{"compound": "L10 CuPd", "method": "LAK", "remark": "doubtful: it includes the strain energy of another functional's geometry", "mixing energy relative to Pd and Cu in the Fm-3m structure [meV atom⁻¹]": -150.0}